Computed values

Calculations on the (110) surface of Sc5Rh4Si10 in P4/mbm (ending in half a plane of Sc over 2 Si) with r2SCAN yield a surface energy of 1.50 J/m².
Calculations on Ca2Pt2Ge(110) surface in C2/c (Ca termination above Pt) with r2SCAN yield a surface energy of 1.00 J/m².
Calculations on cubic Ti2C(110) surface (a half layer of Ti2C termination above Ti2C and Ti2C) with r2SCAN yield a surface energy of 3.03 J/m².
Calculations on wurtzite-derived Zn2PN3(110) surface (a half layer of Zn termination above N) with r2SCAN yield a surface energy of 2.05 J/m².
Calculations on La3Ag4Si4(010) surface in Immm (La3Ag4Si4 termination above La3Ag4Si4) with r2SCAN yield a surface energy of 1.34 J/m².
Calculations on Ca2GaRuO6(10-1) surface in P2_1/c (2 O termination above O) with r2SCAN yield a surface energy of 1.44 J/m².
Calculations on Zn3Al5(100) surface in P4/mmm (a half layer of Zn2Al2 termination above ZnAl3) with r2SCAN yield a surface energy of 0.98 J/m².
Calculations on Ti5TaC4(100) surface in C2/m (Ti2C termination above TiTaC2) with r2SCAN yield a surface energy of 1.83 J/m².